Compound; Space group; Case; Theory; Remark; Formation enthalpy [eV/atom]
InGaN2; Pmc21; -; PET-OMat-S+D3(BJ) (machine-learned potential); -; -0.30
half-Heusler HfNiSn; F-43m, #216; -; PBE; -; -0.62
HfRuN2; P-3m1; -; SevenNet-0 (machine-learned potential); -; -0.55
NaAgCl2; P3m1, #156; -; PBEsol; -; -1.12
La2TiNiO6; Fm-3m, #225; -; LAK; doubtful: it includes the strain energy of another functional's geometry; -3.25
HfZrGeO6; P3m1, #156; -; PBEsol; doubtful: it includes the strain energy of another functional's geometry; -2.67
Mg4CuSe5; I4/mmm, #139; -; r²SCAN; doubtful: it includes the strain energy of another functional's geometry; -1.14
InAlAsSb; Ima2, #46; Ima2 order; PBEsol; -; -0.17
Nb2HfCN2; I4/mmm, #139; -; PET-MAD-S 1.6 (machine-learned potential); -; -1.19
RuCu3Al8; C2, #5; -; MACE-MPA-0 (machine-learned potential); -; -0.27
CdIn2Se2Te2; Ama2, #40; -; LDA; doubtful: it includes the strain energy of another functional's geometry; -0.35
CuMgHBr2; P2/m; -; MACE-MPA-0 (machine-learned potential); -; -0.52